- GaCl3 adsorbed on TiN(111), with a full layer of NH in the places of the next N, coverage 1.08 per nm², intact: vdW-DF2 (remark: an idealized termination) shortest bond from adsorbate Ga to surface N 2.03 Å
- GaCl3 adsorbed on β-Si3N4(0001) with 6.0 NH2 and 6.0 NH per nm², coverage 0.67 per nm², intact: r2SCAN+rVV10 shortest bond from adsorbate Ga to surface N 1.97 Å, shortest hydrogen bond (N-H···Cl, from the surface's H to the acceptor) 2.60 Å, largest change in Ga-Cl bond length on adsorption 0.074 Å
- GaEt3 adsorbed on Si(100)-(2×1), with one NH2 and one H on each dimer, and every NH2 on the same side of the row, coverage 0.85 × 10¹⁴ cm⁻², molecular state: r2SCAN+rVV10 shortest bond from adsorbate Ga to surface N 2.17 Å, largest change in Ga-C bond length on adsorption 0.032 Å
- GaMe3 adsorbed on bare cubic TaN(100), distorted, coverage 0.65 × 10¹⁴ cm⁻², molecular state: rev-vdW-DF2 (remark: the thin slab distorts; the surface is metastable, as it has a lower form) shortest bond from adsorbate Ga to surface N 2.06 Å